Computed values

[r²SCAN+U+rVV10] NiFeBr6 (C2/m, monoclinic): net magnetic moment = 0.00 μB/atom
[r2SCAN] AlCr3VSe8 (R3m): net magnetic moment = 0.77 μB/atom
[r²SCAN+rVV10] Zn3MnCr8Te16 (R3m, rhombohedral): net magnetic moment = 1.04 μB/atom
[r2SCAN] La10Sn3Ge3 (P-62m, hexagonal): net magnetic moment = 0.29 μB/atom
[r2SCAN] LiBaHg2F8 (P-1, triclinic): net magnetic moment = 0.08 μB/atom
[r2SCAN] Gd5As2O10I (C2/m): net magnetic moment = 0.00 μB/atom
[r2SCAN] Li4RhOsO6 (C2): net magnetic moment = 0.00 μB/atom
[r2SCAN] Cr2MnGaN (Pmm2, orthorhombic): net magnetic moment = 0.00 μB/atom